Simulation summary

GaP (1 1 0) surface, slab thickness = 9.6 Å
functional: SCAN
ionisation energy: 5.60 eV
experiment: ionisation energy 5.98 eV (single crystal, (110) face, 1x1 surface)